Relaxed structures from a DFT study of interstitial O near the interface of Al2O3 on cation-terminated In0.5Ga0.5As(001)

They can include metastable forms and reference structures, such as a clean host or a free molecule. Learned potentials proposed many of the starting structures, and made any amorphous part.

A periodic cell (Al58As48Ga28H2In28O99, charge -2), relaxed in r2SCAN:
263
Lattice="11.849 0 0 0 11.7451 0 0.4268 0.5867 31.418" pbc="T T T"
In 0.569 0.15 0.103
O 2.154 10.565 0.066
O 7.907 10.688 0.12
Ga 2.733 3.286 0.243
Ga 9.205 3.477 0.162
In 6.186 0.187 0.406
Ga 3.275 9.375 0.917
Ga 8.989 9.402 0.894
As 4.418 4.801 1.491
As 10.544 5.1 1.485
As 7.736 1.957 1.603
As 7.556 7.546 1.698
As 1.676 1.772 1.892
As 1.733 7.741 1.868
As 10.6 10.862 1.939
As 4.656 10.833 2.168
In 6.006 3.36 3.039
In 11.868 3.427 3.02
Ga 3.144 6.144 3.145
Ga 9.019 6.137 3.107
Ga 9.061 0.499 3.21
In 6.133 9.034 3.33
Ga 3.055 0.478 3.413
In 0.141 9.223 3.373
As 1.719 4.728 4.623
As 7.61 4.75 4.641
As 4.521 1.934 4.732
As 10.371 1.976 4.691
As 4.383 7.675 4.713
As 10.329 7.662 4.673
As 7.73 10.647 4.669
As 1.757 10.662 4.829
In 6.078 0.342 6.12
In 0.082 0.435 6.143
In 0.135 6.22 6.096
In 6.041 6.219 6.128
Ga 9.04 9.172 6.149
Ga 3.086 3.338 6.151
Ga 8.961 3.331 6.153
Ga 3.086 9.16 6.226
As 7.637 1.822 7.642
As 1.718 1.859 7.634
As 4.441 4.78 7.646
As 10.364 4.776 7.618
As 1.694 7.682 7.648
As 7.631 7.713 7.616
As 4.47 10.646 7.646
As 10.374 10.655 7.631
Ga 8.997 0.35 9.097
Ga 3.068 0.361 9.079
In 6.027 3.286 9.097
In 11.939 3.294 9.101
Ga 3.066 6.222 9.094
Ga 9.001 6.24 9.067
In 6.032 9.153 9.112
In 11.938 9.161 9.095
As 4.423 1.821 10.574
As 10.359 1.803 10.59
As 1.68 4.783 10.571
As 7.638 4.775 10.557
As 4.434 7.657 10.581
As 10.357 7.67 10.583
As 1.684 10.636 10.556
As 7.635 10.618 10.579
In 6.054 0.371 12.03
Ga 3.035 3.3 11.999
Ga 8.994 3.304 12.019
Ga 3.012 9.113 11.976
Ga 8.97 9.115 12.032
In 11.941 0.322 12.076
In 6.049 6.209 12.075
In 11.942 6.212 12.093
As 4.399 10.573 13.369
As 1.655 1.89 13.493
As 7.63 1.881 13.503
As 4.417 4.717 13.499
As 10.317 10.553 13.51
As 10.36 4.709 13.567
As 1.671 7.71 13.567
As 7.657 7.651 13.581
Ga 3.067 0.336 14.753
Ga 8.982 0.352 14.9
Ga 3.048 6.17 14.948
In 5.983 9.189 14.9
In 5.959 3.246 15.029
In 11.921 3.27 15.127
Ga 9.01 6.13 15.082
In 11.79 9.038 15.079
As 1.597 10.756 16.202
As 7.452 10.815 16.312
As 4.488 1.516 16.35
As 4.505 7.601 16.387
As 10.35 1.635 16.522
As 7.639 4.589 16.547
As 1.771 4.748 16.512
As 10.373 7.481 16.699
Ga 2.891 9.09 17.378
Ga 8.74 9.152 17.501
Ga 3.056 2.935 17.666
In 6.397 6.466 17.838
In 0.401 0.509 18.034
Ga 8.851 2.857 18.045
O 1.503 8.038 18.099
In 6.077 0.423 18.299
In 0.504 6.203 18.346
O 7.375 8.189 18.399
O 1.595 2.146 18.602
O 7.823 1.538 18.963
O 4.333 3.339 18.97
H 9.606 3.745 19.068
O 2.813 10.045 19.058
O 8.73 10.213 19.113
O 3.349 6.012 19.538
Al 1.35 9.016 19.54
O 4.329 0.718 19.601
O 5.729 10.268 19.669
O 0.693 4.618 19.783
Al 4.57 4.84 19.829
O 6.063 5.832 19.82
Al 7.225 9.314 19.78
O 11.505 9.36 19.815
O 11.633 11.798 19.962
Al 1.127 2.956 20.105
Al 10.177 10.666 20.135
Al 4.04 10.799 20.13
O 11.751 6.943 20.439
Al 4.364 2.24 20.621
Al 7.99 1.487 20.794
O 11.435 2.527 20.86
O 2.234 8.291 20.882
O 6.259 2.21 20.956
Al 3.078 6.791 21.039
O 9.55 0.499 21.13
O 2.588 2.915 21.1
O 7.191 8.21 21.201
Al 0.41 5.509 21.271
Al 10.996 8.338 21.308
O 4.728 4.015 21.411
Al 6.204 6.708 21.403
O 9.576 9.517 21.365
O 8.547 3.094 21.576
Al 11.402 0.87 21.665
O 3.171 10.593 21.739
O 7.326 11.922 21.948
Al 10.28 3.3 22.02
Al 6.699 3.679 21.994
O 2.082 5.628 21.992
O 4.548 6.895 22
O 4.28 1.143 22.194
O 10.931 4.925 22.288
O 1.231 0.926 22.395
O 6.894 5.428 22.42
Al 2.13 9.221 22.389
Al 3.042 4.069 22.457
O 9.925 7.397 22.462
Al 8.516 8.545 22.499
O 0.316 9.053 22.497
Al 5.955 1.046 22.672
Al 8.957 11.504 22.844
Al 2.828 12.031 22.838
O 10.839 11.434 23.013
O 11.009 2.291 23.29
O 6.461 2.664 23.439
O 2.82 8.042 23.529
O 1.612 3.718 23.639
Al 10.25 6.082 23.57
O 4.15 4.702 23.739
O 8.587 9.952 23.67
O 7.664 7.672 23.813
Al 11.794 10.233 23.797
Al 1.051 2.02 23.853
Al 3.864 6.558 23.899
O 1.803 10.376 23.945
O 8.811 1.167 23.991
Al 7.147 6.037 24.141
O 8.922 5.204 24.287
O 2.769 1.22 24.372
O 11.79 6.362 24.446
O 6.159 12.134 24.403
Al 7.291 1.724 24.692
Al 1.227 5.127 24.737
O 5.397 6.843 24.706
Al 10.306 1.66 24.951
Al 2.409 9.024 24.954
Al 8.171 8.908 25.105
Al 5.092 4.287 25.176
O 6.802 4.681 25.246
O 12.081 1.356 25.281
O 2.664 5.99 25.269
O 11.112 9.614 25.289
O 6.405 9.471 25.394
O 9.575 7.564 25.492
Al 8.565 4.126 25.716
Al 11.463 7.786 25.704
O 10.278 3.357 25.779
Al 3.648 1.289 25.91
O 4.722 2.729 25.942
O 3.793 8.878 25.9
Al 6.055 11.116 25.882
Al 5.421 8.112 26.026
O 7.868 2.495 26.122
O 1.326 8.32 26.133
O 1.097 4.285 26.296
O 9.749 12.219 26.3
O 4.53 11.655 26.553
O 8.624 9.654 26.694
O 4.606 5.06 26.76
Al 10.295 10.496 26.765
O 6.933 7.321 26.909
Al 0.676 1.044 26.95
Al 2.699 5.025 27.038
Al 9.378 6.682 27.033
O 2.357 1.453 27.128
Al 11.459 3.711 27.1
O 11.18 6.64 27.079
O 6.912 12.015 27.185
O 8.813 5.021 27.26
Al 2.807 7.978 27.275
Al 8.431 1.21 27.388
O 12.055 11.207 27.375
O 4.539 7.369 27.561
Al 4.901 3.494 27.726
O 11.499 2.134 27.922
Al 5.821 6.169 27.878
O 2.04 6.442 27.953
Al 7.616 8.776 28.008
O 3.159 3.722 28.217
O 5.982 9.593 28.203
O 10.649 9.545 28.314
O 6.363 4.479 28.386
Al 5.313 11.929 28.367
O 4.905 1.951 28.51
Al 12.197 6.29 28.46
O 8.882 7.406 28.512
O 8.854 2.651 28.604
O 3.153 9.073 28.578
Al 8.101 4.232 28.748
O 11.851 4.569 28.659
Al 3.07 1.825 28.784
O 9.155 12.053 28.833
Al 11.801 10.652 29.031
Al 4.838 8.559 29.097
O 3.583 11.782 29.109
Al 10.347 1.65 29.309
O 5.903 7.048 29.541
Al 9.918 8.454 29.494
O 8.283 9.424 29.559
O 11.451 7.243 29.692
Al 2.891 10.321 29.834
Al 8.036 11.107 29.8
O 6.434 11.877 29.841
O 1.707 2.115 29.92
O 1.141 9.791 29.944
Al 0.674 3.581 30.015
O 11.411 12.072 30.013
O 8.319 4.88 30.423
O 10.853 2.951 30.578
O 4.307 9.343 30.685
H 4.239 3.155 30.783
O 1.623 4.638 31.024
O 10.444 9.04 31.112
In 6.832 6.412 31.277
In 0.529 8.181 31.263

A periodic cell (Al58As48Ga28H2In28O99, charge +2), relaxed in r2SCAN:
263
Lattice="11.849 0 0 0 11.7451 0 0.4268 0.5867 31.418" pbc="T T T"
In 6.442 5.399 0.03
Ga 9.101 3.046 0.123
O 7.608 10.398 0.055
Ga 2.587 3.339 0.243
In 11.599 6.331 0.279
Ga 8.537 8.818 0.28
In 6.064 0.051 0.405
Ga 2.929 9.172 0.842
O 10.624 11.655 0.924
As 4.314 4.664 1.579
As 7.581 1.754 1.655
As 10.224 4.627 1.691
As 7.368 7.288 1.749
As 1.668 1.635 1.81
As 1.615 7.414 1.797
As 4.399 10.637 2.021
As 10.086 10.501 2.059
In 11.834 3.108 3.132
In 5.876 3.195 3.116
Ga 3.077 6.043 3.246
Ga 8.866 6.019 3.238
In 5.929 8.925 3.277
In 0.088 8.985 3.254
Ga 2.975 0.331 3.404
Ga 8.687 0.304 3.361
As 1.62 4.575 4.629
As 10.226 1.705 4.688
As 7.487 4.584 4.687
As 10.243 7.545 4.663
As 4.403 1.764 4.76
As 4.309 7.541 4.757
As 1.607 10.525 4.761
As 7.463 10.454 4.766
In 11.887 6.08 6.115
In 5.91 0.221 6.244
In 11.818 0.252 6.192
Ga 2.978 3.195 6.177
Ga 8.861 3.168 6.181
In 5.949 6.085 6.198
Ga 2.957 9.037 6.207
Ga 8.915 9.023 6.177
As 1.623 1.705 7.627
As 10.281 4.617 7.6
As 1.599 7.554 7.632
As 7.553 7.568 7.643
As 10.265 10.489 7.642
As 7.555 1.684 7.662
As 4.346 4.629 7.653
As 4.318 10.491 7.68
Ga 2.966 0.241 9.12
Ga 8.927 0.224 9.127
In 5.956 3.179 9.13
In 11.869 3.172 9.114
Ga 2.99 6.11 9.095
Ga 8.933 6.106 9.09
In 5.948 9.038 9.131
In 11.863 9.03 9.117
As 4.362 1.695 10.569
As 10.305 1.68 10.586
As 1.622 4.667 10.556
As 7.584 4.657 10.563
As 4.37 7.531 10.577
As 10.302 7.532 10.582
As 1.604 10.514 10.564
As 7.57 10.498 10.58
In 6.011 0.279 12.046
Ga 2.995 3.207 11.996
Ga 8.961 3.203 12.026
Ga 2.97 9.017 11.981
Ga 8.924 9.007 12.034
In 11.897 0.228 12.099
In 6.009 6.122 12.089
In 11.909 6.111 12.107
As 4.369 10.474 13.36
As 1.633 1.798 13.48
As 7.607 1.784 13.494
As 4.386 4.622 13.485
As 10.282 10.448 13.5
As 10.337 4.606 13.558
As 1.645 7.62 13.554
As 7.629 7.56 13.579
Ga 3.06 12.006 14.749
Ga 3.044 6.107 14.939
In 5.971 9.127 14.908
Ga 8.978 12.02 14.899
In 5.952 3.179 15.017
In 11.925 3.199 15.124
Ga 8.999 6.044 15.074
In 11.79 8.978 15.078
As 1.595 10.695 16.199
As 4.495 1.447 16.329
As 7.454 10.751 16.309
As 4.491 7.548 16.382
As 10.369 1.556 16.498
As 7.63 4.53 16.528
As 1.768 4.7 16.487
As 10.366 7.423 16.685
Ga 2.9 9.057 17.403
Ga 8.766 9.117 17.517
Ga 3.093 2.909 17.627
In 6.431 6.457 17.795
In 0.45 0.486 18.032
Ga 8.889 2.816 17.997
O 1.525 8.008 18.142
In 6.104 0.396 18.292
In 0.492 6.197 18.297
O 7.385 8.174 18.407
O 1.643 2.132 18.579
O 7.875 1.493 18.924
O 4.374 3.342 18.926
H 9.667 3.715 18.993
O 2.822 10.036 19.07
O 8.771 10.173 19.136
O 3.437 6.047 19.489
O 4.357 0.717 19.587
Al 1.363 8.989 19.583
O 5.749 10.266 19.67
O 0.783 4.653 19.755
Al 4.632 4.849 19.768
O 6.129 5.836 19.79
Al 7.243 9.316 19.775
O 11.511 9.352 19.829
O 11.701 11.775 19.961
Al 1.197 2.979 20.062
Al 10.222 10.667 20.133
Al 4.058 10.801 20.126
O 11.839 6.992 20.474
Al 4.415 2.26 20.566
Al 8.063 1.486 20.746
O 11.51 2.527 20.799
O 6.321 2.207 20.896
O 2.314 8.337 20.93
Al 3.166 6.841 20.97
O 9.626 0.517 21.116
O 2.654 2.961 21.073
Al 0.531 5.545 21.239
O 7.25 8.238 21.219
Al 6.266 6.73 21.35
Al 11.045 8.371 21.343
O 4.818 4.043 21.358
O 8.615 3.121 21.484
O 9.635 9.596 21.452
Al 11.472 0.876 21.628
O 3.235 10.643 21.777
Al 10.347 3.314 21.92
Al 6.764 3.711 21.889
O 7.397 11.935 21.925
O 2.198 5.693 21.977
O 4.618 6.965 21.971
O 4.349 1.219 22.164
O 11.03 4.932 22.217
O 1.299 0.952 22.372
Al 3.142 4.108 22.419
O 7.004 5.463 22.354
Al 2.211 9.273 22.443
O 9.939 7.419 22.476
Al 8.542 8.588 22.527
O 0.395 9.082 22.514
Al 6.033 1.115 22.587
Al 9.036 11.497 22.806
Al 2.916 12.123 22.81
O 10.916 11.478 23.046
O 11.061 2.342 23.228
O 6.575 2.726 23.346
Al 10.365 6.05 23.47
O 1.671 3.777 23.588
O 2.953 8.139 23.615
O 4.236 4.797 23.668
O 8.609 9.988 23.718
Al 1.093 2.094 23.769
Al 3.882 6.603 23.761
Al 11.874 10.257 23.807
O 8.883 1.181 23.949
O 7.665 7.712 23.879
Al 7.401 5.994 24.025
O 1.864 10.379 24.044
O 9.048 5.186 24.236
O 2.845 1.332 24.34
O 6.202 0.495 24.368
O 11.837 6.4 24.412
Al 7.38 1.804 24.584
Al 1.255 5.136 24.698
O 5.329 6.824 24.758
Al 10.37 1.678 24.873
Al 2.492 9.034 25.07
Al 8.262 8.954 25.149
O 12.146 1.488 25.22
Al 5.116 4.755 25.216
O 6.886 4.823 25.249
O 2.709 5.962 25.228
O 11.091 9.564 25.223
O 6.438 9.588 25.469
O 9.554 7.568 25.582
Al 8.602 4.135 25.703
Al 11.506 7.799 25.685
O 10.287 3.352 25.761
Al 6.09 11.275 25.836
Al 3.722 1.558 25.853
Al 5.492 8.173 25.903
O 4.66 3.126 25.952
O 7.866 2.517 26.076
O 1.349 8.356 26.194
O 3.832 8.824 26.185
O 1.089 4.354 26.292
O 9.804 12.228 26.272
O 4.604 11.903 26.549
Al 10.39 10.506 26.697
Al 0.78 1.084 26.83
O 8.714 9.672 26.783
O 4.625 5.458 26.915
Al 2.703 5.171 26.957
O 11.277 6.59 27.029
O 12.182 11.189 27.004
O 2.426 1.581 27.104
Al 11.476 3.671 27.056
Al 9.519 6.607 27.052
O 6.701 7.533 27.136
O 6.952 12.046 27.218
O 8.827 5.014 27.264
Al 8.495 1.23 27.352
Al 2.728 8.174 27.574
Al 4.909 3.769 27.704
O 11.57 2.082 27.862
O 2.082 6.518 27.961
Al 5.702 6.379 28.141
Al 7.887 8.717 28.115
O 3.15 3.91 28.177
O 10.992 9.415 28.199
Al 5.408 0.554 28.318
Al 0.427 6.212 28.39
O 4.342 7.731 28.385
O 4.927 2.229 28.475
O 8.882 2.609 28.532
O 6.358 4.645 28.456
O 9.077 7.396 28.518
O 11.795 4.534 28.641
O 2.09 9.587 28.645
Al 0.487 10.451 28.565
Al 3.096 2.091 28.718
Al 8.086 4.172 28.708
O 6.532 9.714 28.824
O 9.173 11.963 28.827
O 3.729 12.003 29.14
Al 10.498 1.395 29.191
Al 10.303 8.381 29.478
Al 5.368 8.592 29.53
Al 7.862 11.003 29.634
O 11.819 11.806 29.622
O 11.693 7.172 29.682
O 8.773 9.414 29.706
Al 3.121 10.527 29.744
O 6.243 7.06 29.806
O 6.474 12.158 29.781
O 1.749 2.259 29.892
Al 0.579 3.588 30.002
O 10.878 2.705 30.519
O 8.319 4.643 30.457
O 4.287 9.457 30.588
H 4.065 3.364 30.656
O 1.405 4.731 31.081
O 2.163 10.762 31.21
In 1.023 0.763 31.317
O 10.59 8.634 31.289

A periodic cell (Al58As48Ga28H2In28O99), relaxed in r2SCAN:
263
Lattice="11.849 0 0 0 11.7451 0 0.4268 0.5867 31.418" pbc="T T T"
Ga 9.104 3.069 0.043
In 6.489 5.573 0.003
O 7.826 10.505 0.17
Ga 2.688 3.321 0.27
In 11.405 6.577 0.272
In 6.128 0.025 0.474
O 10.647 11.684 0.81
Ga 2.961 9.114 0.861
Ga 8.819 9.11 0.88
As 4.379 4.729 1.542
As 10.245 4.663 1.642
As 7.656 1.777 1.657
As 7.435 7.344 1.797
As 1.574 7.413 1.802
As 1.76 1.638 1.861
As 4.435 10.593 2.033
As 10.255 10.599 2.128
In 5.939 3.244 3.073
In 11.888 3.152 3.083
Ga 3.09 6.042 3.221
Ga 8.894 6.024 3.252
In 5.974 8.921 3.331
In 0.191 9.072 3.313
Ga 3.058 0.333 3.434
Ga 8.857 0.36 3.388
As 1.655 4.589 4.634
As 10.299 7.585 4.649
As 10.298 1.822 4.733
As 7.526 4.6 4.712
As 7.542 10.495 4.745
As 4.486 1.799 4.752
As 4.309 7.553 4.768
As 1.711 10.546 4.821
In 11.93 6.116 6.107
In 5.987 0.243 6.229
In 11.879 0.291 6.176
Ga 3.027 3.204 6.169
Ga 8.929 3.218 6.21
In 5.977 6.107 6.186
Ga 8.96 9.046 6.165
Ga 3.022 9.059 6.263
As 1.667 1.734 7.64
As 10.327 4.68 7.632
As 7.584 7.599 7.636
As 10.309 10.525 7.631
As 7.602 1.716 7.675
As 4.38 4.65 7.657
As 1.638 7.571 7.656
As 4.392 10.529 7.697
Ga 8.968 0.243 9.12
Ga 3.015 0.265 9.121
In 5.992 3.194 9.124
In 11.914 3.199 9.112
Ga 3.026 6.119 9.105
Ga 8.968 6.143 9.091
In 6.001 9.058 9.14
In 11.893 9.058 9.111
As 4.391 1.728 10.582
As 10.335 1.71 10.587
As 1.65 4.691 10.575
As 7.607 4.688 10.564
As 4.402 7.556 10.581
As 10.323 7.575 10.593
As 1.636 10.54 10.565
As 7.607 10.525 10.59
In 6.039 0.296 12.039
Ga 3.019 3.223 12.004
Ga 8.98 3.223 12.016
Ga 2.993 9.032 11.974
Ga 8.952 9.032 12.043
In 11.92 0.247 12.091
In 6.034 6.135 12.086
In 11.928 6.135 12.099
As 4.385 10.495 13.357
As 1.646 1.816 13.487
As 7.622 1.809 13.494
As 4.403 4.645 13.493
As 10.302 10.476 13.509
As 10.35 4.63 13.555
As 1.659 7.641 13.556
As 7.644 7.58 13.584
Ga 3.069 12.015 14.741
Ga 8.985 0.292 14.891
Ga 3.049 6.118 14.934
In 5.981 9.137 14.897
In 5.962 3.189 15.015
In 11.928 3.213 15.114
Ga 9.012 6.06 15.068
In 11.801 8.987 15.073
As 1.608 10.7 16.197
As 4.495 1.459 16.328
As 7.456 10.765 16.301
As 4.499 7.556 16.375
As 10.368 1.574 16.498
As 7.642 4.537 16.526
As 1.771 4.708 16.488
As 10.377 7.43 16.682
Ga 2.908 9.057 17.391
Ga 8.762 9.115 17.485
Ga 3.08 2.908 17.621
In 6.423 6.445 17.787
In 0.438 0.482 18.009
Ga 8.883 2.821 18
O 1.535 8.005 18.132
In 6.095 0.396 18.276
In 0.503 6.19 18.303
O 7.384 8.167 18.378
O 1.631 2.123 18.574
O 7.862 1.496 18.918
O 4.356 3.329 18.928
H 9.654 3.71 19.012
O 2.83 10.03 19.068
O 8.763 10.171 19.105
O 3.392 6.018 19.489
O 4.351 0.705 19.589
Al 1.374 8.991 19.567
Al 7.24 9.302 19.747
O 5.747 10.255 19.661
O 0.749 4.622 19.756
Al 4.603 4.836 19.771
O 6.095 5.827 19.779
O 11.523 9.337 19.809
O 11.69 11.762 19.942
Al 1.177 2.955 20.062
Al 10.215 10.645 20.108
Al 4.061 10.79 20.128
O 11.82 6.958 20.451
Al 4.403 2.246 20.568
Al 8.04 1.476 20.739
O 11.494 2.502 20.815
O 6.302 2.206 20.888
O 2.299 8.319 20.92
Al 3.129 6.81 20.974
O 9.605 0.492 21.095
O 2.631 2.929 21.072
Al 0.489 5.514 21.239
O 7.227 8.213 21.18
Al 6.234 6.714 21.346
Al 11.038 8.341 21.315
O 4.783 4.026 21.361
O 9.624 9.54 21.388
O 8.598 3.097 21.492
Al 11.463 0.842 21.613
O 3.225 10.619 21.777
Al 10.326 3.286 21.939
Al 6.743 3.692 21.899
O 7.378 11.931 21.917
O 2.157 5.661 21.975
O 4.584 6.925 21.962
O 4.335 1.196 22.168
O 10.989 4.912 22.222
O 1.285 0.929 22.377
Al 3.106 4.08 22.419
O 6.96 5.442 22.35
Al 2.196 9.245 22.441
O 9.933 7.392 22.451
Al 8.533 8.555 22.476
O 0.379 9.048 22.495
Al 6.015 1.086 22.609
Al 9.023 11.494 22.791
Al 2.903 12.096 22.817
O 10.908 11.438 22.997
O 11.041 2.332 23.253
O 6.554 2.696 23.348
Al 10.304 6.031 23.479
O 1.645 3.747 23.588
O 2.924 8.1 23.605
O 8.595 9.967 23.646
O 4.198 4.745 23.684
Al 1.069 2.066 23.777
Al 3.851 6.558 23.787
O 7.65 7.693 23.816
Al 11.849 10.222 23.787
O 8.887 1.153 23.947
Al 7.285 6 24.043
O 1.835 10.335 24.037
O 8.975 5.182 24.236
O 6.209 0.464 24.381
O 2.836 1.27 24.359
O 11.786 6.361 24.421
Al 7.381 1.775 24.582
Al 1.219 5.111 24.704
O 5.343 6.826 24.686
Al 10.342 1.698 24.915
Al 8.223 8.944 25.075
Al 2.444 8.98 25.068
O 12.126 1.477 25.229
Al 5.077 4.606 25.22
O 6.826 4.782 25.242
O 2.663 5.954 25.219
O 11.053 9.547 25.198
O 6.407 9.556 25.378
O 9.509 7.568 25.538
Al 8.566 4.151 25.717
Al 11.44 7.769 25.679
O 10.276 3.378 25.802
Al 3.74 1.439 25.878
Al 5.452 8.164 25.855
Al 6.141 11.232 25.868
O 7.885 2.519 26.034
O 4.668 3.003 25.959
O 1.286 8.32 26.189
O 3.778 8.743 26.179
O 9.795 0.512 26.3
O 1.083 4.303 26.287
O 4.631 11.798 26.559
O 8.64 9.714 26.666
Al 10.334 10.51 26.66
Al 0.787 1.041 26.821
O 4.562 5.356 26.859
Al 2.659 5.105 26.988
O 11.174 6.58 27.039
Al 9.407 6.666 27.049
O 12.169 11.148 26.963
O 2.442 1.474 27.121
Al 11.478 3.664 27.091
O 6.611 7.481 27.059
O 7.011 12.049 27.227
O 8.724 5.073 27.254
Al 8.503 1.312 27.402
Al 2.667 8.085 27.561
Al 4.888 3.668 27.726
O 11.604 2.061 27.865
O 1.969 6.456 27.951
Al 7.673 8.87 28.013
Al 5.623 6.346 28.097
O 3.138 3.814 28.187
O 10.878 9.466 28.179
Al 12.158 6.237 28.426
O 4.215 7.555 28.392
O 6.086 9.714 28.425
Al 5.468 12.111 28.367
O 4.952 2.097 28.468
O 8.639 2.697 28.525
O 6.249 4.651 28.487
O 8.904 7.493 28.458
Al 0.475 10.374 28.51
O 2.056 9.506 28.64
Al 3.126 1.962 28.742
Al 7.983 4.26 28.718
O 11.81 4.525 28.668
O 9.334 12.119 28.903
O 3.747 11.91 29.179
Al 10.776 1.3 29.284
Al 10.032 8.508 29.442
Al 5.243 8.561 29.418
O 8.498 9.558 29.472
O 11.996 11.732 29.611
O 6.232 7.117 29.733
O 11.507 7.236 29.661
Al 3.073 10.454 29.762
Al 8.145 11.202 29.819
O 6.565 12.034 29.842
O 1.769 2.185 29.902
Al 0.669 3.582 30.017
O 8.319 4.748 30.446
O 10.933 2.714 30.489
O 4.233 9.363 30.584
H 4.144 3.262 30.705
O 1.514 4.664 31.101
O 10.404 8.765 31.203
O 2.173 10.702 31.258
In 1.113 0.735 31.412
